Calculated properties

formula	space group	case	theory	reciprocal of the direction-averaged inverse hole effective mass [mₑ]
Hf4S7Se	P3m1	-0.75% biaxial strain in the (0001) plane	LDA	0.604